When HfNbCN in R3m (-1.5% uniaxial strain along [0001]) is calculated with DFT (PBE), the computed energy band gap is 0.00 eV.
We ran vdW-DF-C09 on intermetallic IrPtAgAl in P4mm, tetragonal (constrained to the CoPtAgAl lattice) and found that its density of states within about 0.2 eV of the Fermi energy is 0.536 states/eV per atom and its mean carrier speed at the Fermi energy is 5.184 10⁵ m/s.
We ran DFT (r2SCAN) on intermetallic Ag6InSn in Pmm2, orthorhombic ((100) biaxial strain, ε = +0.5%) and found that its lattice parameter along the a axis is 3.004 Å, its lattice constant b is 9.540 Å, its c-axis lattice parameter is 5.381 Å, its mass density is 9.482 g/cm³, its avg. NN distance rNN is 2.908 Å and its shortest Ag–X distance (X in the first shell) is 2.865 Å.
When Ge2InGaTe5 in P3m1, trigonal ((0001) biaxial strain, ε = +2.25%) is calculated with rev-vdW-DF2, the strain component in the direction normal to (0001) is -2.828 %.
When LiCrRu2 in Fm-3m is calculated with MACE-MPA-0 (machine-learned potential) (remark: without LO-TO splitting), the highest Γ-point phonon frequency is 420 cm⁻¹.
We ran PET-OMat-S (machine-learned potential) on ZnSiN2 in R-3m, rhombohedral and found that its lowest optical phonon frequency at Γ (imaginary shown as negative) is 85.20 cm⁻¹.
We ran DFT (r2SCAN) on lutetium gallium aluminum oxide (LuGa2AlO6) in R3, rhombohedral and found that its mean atomic volume is 10.3 Å³ per atom.
When cobalt nickel silicide (CoNi3Si8) in C2/m, monoclinic ((010) biaxial strain, ε = +0.75%) is calculated with DFT (PBE), the distance from Si to its farthest first-shell neighbor is 2.716 Å and the strain component in the direction normal to (010) is -0.564 %.
When scandium lutetium oxide (ScLuO3) in P3m1, trigonal ((0001) biaxial strain, ε = +3.6%) is calculated with GW (G₀W₀@PBE) (remark: doubtful: the result may have an error that comes from the set-up or the analysis), the computed Eg^dir is 4.805 eV.
When intermetallic Ta2W3 in C2/m, monoclinic is calculated with PET-OMat-S (machine-learned potential) (remark: without LO-TO splitting), the highest Γ-point phonon frequency is 189 cm⁻¹.
When HfZr in P-6m2 (+2% biaxial strain in the (0001) plane) is calculated with PET-MAD-S 1.6 (machine-learned potential), the mean atomic volume is 23.8 Å³ per atom.
We ran DFT (PBE) on cubic perovskite PbZrO3 (input space group Pmmm, No. 47) and found that its computed Eg^dir is 2.415 eV.
We ran EAM (force field) on CoFe in Amm2 (-0.5% uniaxial strain along [001]) and found that its strain energy Es is 0.163 meV/atom and its uniaxial tensile stress (negative in compression) is -0.897 GPa.
We ran PET-OMat-S (machine-learned potential) on fluorite-type PtSn2 and found that its lowest optical phonon frequency at Γ (imaginary shown as negative) is 114.1 cm⁻¹.
When palladium nickel silicide (Pd3NiSi8) in Cmmm, orthorhombic is calculated with DFT-LDA, the ΔHf is -0.32 eV atom⁻¹.
We ran DFT-LDA on AlN in P63/mmc and found that its harmonic mean of the directional hole effective masses is 1.870 m_0.